DFT results

reactant complex (RC) of WOF₄ + (CH₃)₃CNH₂ → WO((CH₃)₃CNH)F₃ + HF, a gas-phase protolysis, singlet spin state by ωB97X-D3(BJ) -> distance between the H and F atoms that become bonded in the reaction 2.57 Å, Mayer bond order of the H–F bond formed in the reaction 0.00
pre-reaction complex of the gas-phase protolysis IrF₆ + CH₃C(O)OH → Ir(CH₃C(O)O)F₅ + HF, spin quartet by ωB97X-D3(BJ) -> distance between the H and F atoms that become bonded in the reaction 1.20 Å, Mayer bond order of the H–F bond formed in the reaction 0.43
TS of the protolysis IrF₆(g) + PH₃(g) → Ir(PH₂)F₅(g) + HF(g), quartet path, step 1 of 2 by ωB97X-D3(BJ) -> distance between the H and F atoms that become bonded in the reaction 1.02 Å, Mayer bond order of the H–F bond formed in the reaction 0.69
TS of the protolysis W(NH₂)₂F₄(g) + NH₃(g) → W(NH₂)₃F₃(g) + HF(g), on the S = 0 spin surface by ωB97X-D3(BJ) -> forming H–F bond length 1.01 Å, MBO(H···F) for the bond being formed 0.74
the reactant complex of the gas-phase protolysis PtF6 + CH3CH(CH3)OH → Pt(CH3CH(CH3)O)F5 + HF, triplet by ωB97X-D3(BJ) -> distance between the H and F atoms that become bonded in the reaction 1.19 Å, Mayer bond order of the H–F bond formed in the reaction 0.44
TS of the protolysis W(NH₂)F₅(g) + NH₃(g) → W(NH₂)₂F₄(g) + HF(g), on the S = 0 spin surface by ωB97X-V -> forming H–F bond length 1.00 Å, MBO(H···F) for the bond being formed 0.76